Compound	Functional	Remark	Migration barrier of the Y_Rh–V_Rh complex in the [1-10] direction [eV]	Migration barrier of the Y_Rh–V_Rh complex in the [33-2] direction [eV]
Y diffusion along the Σ11 (113)[1-10] symmetric tilt grain boundary in fcc Rh	DFT-r2SCAN	this method missed its lab check	2.64	3.12